According to scalar-relativistic LDA, an isolated He⁰–Cs⁰ atom pair (lowest-lying state found, classical elastic scattering, repulsive part of the interaction, vs. relative kinetic energy) (remark: not checked against measurements) has a MTCS at 100 eV of 2.04 Å², a MTCS at 300 eV of 1.00 Å², a MTCS at 1000 eV of 0.391 Å² and a MTCS at 3000 eV of 0.145 Å².
According to scalar-relativistic r²SCAN, an isolated pair of neutral Cl and Se atoms (lowest electronic state found, classical scattering by the repulsive part of the potential, by centre-of-mass energy) (remark: not checked against measurements) has a MTCS at 100 eV of 3.78 Å², a MTCS at 300 eV of 2.21 Å², a MTCS at 1000 eV of 1.08 Å² and a MTCS at 3000 eV of 0.520 Å².
According to scalar-relativistic r²SCAN, an isolated pair of neutral Xe and Hf atoms (lowest electronic state found, classical scattering by the repulsive part of the potential, by centre-of-mass energy) (remark: not checked against measurements) has a MTCS at 100 eV of 6.01 Å², a MTCS at 300 eV of 3.76 Å², a MTCS at 1000 eV of 2.11 Å² and a MTCS at 3000 eV of 1.18 Å².
According to scalar-relativistic PBE0, an isolated Na⁰–Rh⁰ atom pair (lowest-lying state found, classical elastic scattering, repulsive part of the interaction, vs. relative kinetic energy) (remark: not checked against measurements) has a MTCS at 100 eV of 3.34 Å², a MTCS at 300 eV of 1.98 Å², a MTCS at 1000 eV of 0.983 Å² and a MTCS at 3000 eV of 0.466 Å².